LAK on r²SCAN geometries predicts that an O atom (bonded to 2 Ga and 1 Zn; 3.44 Å from the defect) at an O vacancy (charge +2; the missing O was bonded to 2 Ga and 1 Zn; nearest metals Ga at 2.3 Å, Zn at 2.6 Å, Ga at 3.0 Å, Ga at 3.4 Å and Zn at 3.4 Å) in InGaZnO4 with an amorphous structure (remark: such values missed their lab check; a learned potential made the glass) has a C_Q (e²qQ/h) of ¹⁷O of 5.60 MHz.
HSE06 on r²SCAN geometries predicts that an O atom (bonded to 3 In; to 4 In without the defect; 2.84 Å from the defect) at an O vacancy holding one H (charge +1; as H on metal; the missing O was bonded to 1 In and 3 Zn; nearest metals Zn at 2.0 Å, Zn at 2.1 Å, Zn at 2.4 Å, In at 2.5 Å and In at 3.0 Å) in amorphous In-Ga-Zn oxide (In:Ga:Zn = 3:1:1) (remark: such values missed their lab check; a learned potential made the glass) has a C_Q (e²qQ/h) of ¹⁷O of 4.89 MHz.
r2SCAN predicts that an O atom (bonded to 2 In and 1 Ga; 3.64 Å from the defect) at an O vacancy holding two H (charge +2; as one H on metal and a hydroxyl; the missing O was bonded to 3 In and 1 Zn; nearest metals In at 2.0 Å, Zn at 2.1 Å, In at 2.3 Å, In at 2.7 Å and Ga at 3.1 Å) in amorphous InGaZnO_x (In/Ga/Zn molar ratio 4/2/3) (remark: such values missed their lab check; a learned potential made the glass) has a C_Q (e²qQ/h) of ¹⁷O of 4.01 MHz and a quadrupolar asymmetry parameter ηQ of 0.47.
r2SCAN predicts that an O atom (bonded to 1 Ga and 3 Zn at 1.92 to 2.02 Å) in amorphous InGaZnO_x (In/Ga/Zn molar ratio 1/1/2) (pristine, quenched model 3) (remark: such values missed their lab check; a learned potential made the glass) has a C_Q (e²qQ/h) of ¹⁷O of 0.98 MHz and a quadrupolar asymmetry parameter ηQ of 0.88.
r²SCAN with semicore states predicts that an O atom (bonded to 2 In and 1 Zn at 1.86 to 2.12 Å) in amorphous InGaZnO_x (In/Ga/Zn molar ratio 3/1/2) (pristine, quenched model 3) (remark: such values missed their lab check; a learned potential made the glass) has a C_Q (e²qQ/h) of ¹⁷O of 4.03 MHz.
HSE06 on r²SCAN geometries gives an O atom (bonded to 2 In and 2 Zn; 3.55 Å from the defect) at an O vacancy holding one H (charge +1; as H on metal; the missing O was bonded to 1 In and 2 Zn; nearest metals Zn at 1.9 Å, In at 2.0 Å, Zn at 2.0 Å, In at 3.2 Å and Zn at 3.3 Å) in amorphous InZnO_x (In/Zn = 1/2) (remark: such values missed their lab check; a learned potential made the glass) a C_Q (e²qQ/h) of ¹⁷O of 5.56 MHz.
HSE06 on r²SCAN geometries gives an O atom (bonded to 1 Ga and 3 Zn; 3.90 Å from the defect) at an O vacancy (charge +2; the missing O was bonded to 1 Ga and 3 Zn; nearest metals Zn at 2.0 Å, Zn at 2.5 Å, Zn at 2.7 Å, Ga at 2.8 Å and Ga at 3.1 Å) in amorphous In-Ga-Zn oxide (In:Ga:Zn = 1:3:6) (remark: such values missed their lab check; a learned potential made the glass; includes a lasting rearrangement of the glass) a C_Q (e²qQ/h) of ¹⁷O of -3.90 MHz.
HSE06 on r²SCAN geometries gives an O atom (bonded to 1 In, 1 Ga and 1 Zn; 3.60 Å from the defect) at an O vacancy holding one H (charge +1; as H on metal; the missing O was bonded to 2 In and 1 Zn; nearest metals In at 1.9 Å, Zn at 2.3 Å, In at 2.6 Å, Ga at 2.9 Å and Ga at 3.3 Å) in amorphous InGaZnO_x (In/Ga/Zn molar ratio 3/2/1) (remark: such values missed their lab check; a learned potential made the glass; includes a lasting rearrangement of the glass) a C_Q (e²qQ/h) of ¹⁷O of 4.14 MHz.
LAK on r²SCAN geometries predicts that an O atom (bonded to 4 In; 2.90 Å from the defect) at interstitial H (charge -1; as a hydroxyl; nearest metals Zn at 2.5 Å, In at 2.6 Å, In at 2.7 Å, In at 3.4 Å and In at 3.6 Å) in amorphous InGaZnO_x (In/Ga/Zn molar ratio 10/1/1) (remark: such values missed their lab check; a learned potential made the glass; it may ionize in a larger cell; metals trap two of the electrons, and in HSE06 such forms are almost never as stable as charge +1; includes a lasting rearrangement of the glass) has a C_Q (e²qQ/h) of ¹⁷O of 1.37 MHz.
LAK on r²SCAN geometries predicts that an O atom (bonded to 3 In and 1 Zn at 2.02 to 2.20 Å) in amorphous In-Zn oxide (In:Zn = 1:1) (defect-free, quenched sample 4) (remark: such values missed their lab check; a learned potential made the glass) has a C_Q (e²qQ/h) of ¹⁷O of -1.22 MHz.
HSE06 on r²SCAN geometries gives an O atom (bonded to 3 In; to 4 In without the defect; 2.59 Å from the defect) at interstitial H (charge -1; as a hydroxyl; nearest metals In at 2.7 Å, In at 2.9 Å, In at 2.9 Å, In at 3.0 Å and In at 3.2 Å) in amorphous In2O3 (remark: such values missed their lab check; a learned potential made the glass; the structure isn't a minimum in HSE06; it may ionize in a larger cell; metals trap two of the electrons, and in HSE06 such forms are almost never as stable as charge +1; includes a lasting rearrangement of the glass) a C_Q (e²qQ/h) of ¹⁷O of -2.33 MHz.
r²SCAN with semicore states gives an O atom (bonded to 1 Ga and 3 Zn at 1.85 to 2.42 Å) in amorphous InGaZnO_x (In/Ga/Zn molar ratio 1/1/4) (pristine, quenched model 4) (remark: such values missed their lab check; a learned potential made the glass) a C_Q (e²qQ/h) of ¹⁷O of 2.61 MHz.
HSE06 on r²SCAN geometries gives an O atom (bonded to 2 In and 1 Ga; 3.21 Å from the defect) at an O vacancy holding one H (charge +1; as H on metal; the missing O was bonded to 1 In, 2 Ga and 1 Zn; nearest metals Ga at 1.8 Å, In at 2.0 Å, Ga at 2.5 Å, Zn at 2.6 Å and Ga at 3.7 Å) in amorphous In-Ga-Zn oxide (In:Ga:Zn = 1:2:1) (remark: such values missed their lab check; a learned potential made the glass) a C_Q (e²qQ/h) of ¹⁷O of 4.54 MHz.
LAK on r²SCAN geometries gives an O atom (bonded to 1 In and 2 Ga; 2.55 Å from the defect) at an O vacancy holding one H (charge -1; as H on metal; the missing O was bonded to 1 In, 1 Ga and 1 Zn; nearest metals Zn at 1.5 Å, Ga at 1.6 Å, In at 2.4 Å, Ga at 3.1 Å and Zn at 3.3 Å) in amorphous InGaZnO_x (In/Ga/Zn molar ratio 1/3/2) (remark: such values missed their lab check; a learned potential made the glass; the structure isn't a minimum in HSE06; metals trap two of the electrons, and in HSE06 such forms are almost never as stable as charge +1) a C_Q (e²qQ/h) of ¹⁷O of 5.18 MHz.
LAK on r²SCAN geometries gives an O atom (bonded to 2 In and 1 Ga; 3.31 Å from the defect) at interstitial H (charge -1; as H on metal; nearest metals In at 1.9 Å, In at 2.1 Å, In at 2.9 Å, In at 3.0 Å and Zn at 3.4 Å) in amorphous InGaZnO_x (In/Ga/Zn molar ratio 4/1/1) (remark: such values missed their lab check; a learned potential made the glass; usually not the lowest form at this charge) a C_Q (e²qQ/h) of ¹⁷O of 4.71 MHz.
HSE06 on r²SCAN geometries predicts that an O atom (bonded to 1 Ga and 2 Zn; to 1 In and 2 Zn without the defect; 2.68 Å from the defect) at interstitial H (charge -1; as a hydroxyl; nearest metals Ga at 2.5 Å, Ga at 2.6 Å, Zn at 2.7 Å, Zn at 2.7 Å and Zn at 3.0 Å) in amorphous InGaZnO_x (In/Ga/Zn molar ratio 2/1/2) (remark: such values missed their lab check; a learned potential made the glass; it may ionize in a larger cell; metals trap two of the electrons, and in HSE06 such forms are almost never as stable as charge +1; includes a lasting rearrangement of the glass) has a C_Q (e²qQ/h) of ¹⁷O of 4.66 MHz.
HSE06 on r²SCAN geometries gives an O atom (bonded to 2 In and 1 Ga; 3.63 Å from the defect) at an O vacancy (charge 0; the missing O was bonded to 2 In and 1 Ga; nearest metals Ga at 1.5 Å, In at 1.7 Å, In at 2.7 Å, Ga at 3.1 Å and Ga at 3.2 Å) in amorphous InGaO_x (In/Ga = 1/1) (remark: such values missed their lab check; a learned potential made the glass) a C_Q (e²qQ/h) of ¹⁷O of 6.40 MHz.
LAK on r²SCAN geometries predicts that an O atom (bonded to 3 In at 2.06 to 2.17 Å) in amorphous In-Ga oxide (In:Ga = 2:1) (defect-free, quenched sample 2) (remark: such values missed their lab check; a learned potential made the glass) has a C_Q (e²qQ/h) of ¹⁷O of 4.01 MHz.
r2SCAN gives an O atom (bonded to 1 In and 2 Ga; 2.80 Å from the defect) at an O vacancy holding one H (charge +1; as H on metal; the missing O was bonded to 2 In and 2 Ga; nearest metals Ga at 1.8 Å, Ga at 2.2 Å, In at 2.3 Å, In at 2.7 Å and Ga at 3.5 Å) in amorphous InGaO_x (In/Ga = 1/2) (remark: such values missed their lab check; a learned potential made the glass; includes a lasting rearrangement of the glass) a C_Q (e²qQ/h) of ¹⁷O of 5.13 MHz and a quadrupolar asymmetry parameter ηQ of 0.53.
r2SCAN gives an O atom (bonded to 2 Ga and 2 Zn; 3.39 Å from the defect) at interstitial H (charge -1; as a hydroxyl; nearest metals Ga at 2.4 Å, Ga at 2.7 Å, In at 2.7 Å, Ga at 2.8 Å and Ga at 3.1 Å) in amorphous InGaZnO_x (In/Ga/Zn molar ratio 2/1/1) (remark: such values missed their lab check; a learned potential made the glass; the structure isn't a minimum in HSE06; it may ionize in a larger cell; metals trap two of the electrons, and in HSE06 such forms are almost never as stable as charge +1; the sign means little, as η is near 1) a C_Q (e²qQ/h) of ¹⁷O of -2.35 MHz and a quadrupolar asymmetry parameter ηQ of 1.
r2SCAN gives an O atom (bonded to 1 Ga and 2 Zn at 1.78 to 1.96 Å) in amorphous GaZnO_x (Ga/Zn = 1/2) (pristine, quenched model 2) (remark: such values missed their lab check; a learned potential made the glass) a C_Q (e²qQ/h) of ¹⁷O of 5.51 MHz and a quadrupolar asymmetry parameter ηQ of 0.40.